Calculated properties

AuBiSSe (space group No. 160), pressurized to 3 GPa by PBEsol+D3 → electron effective mass m* 0.20 mₑ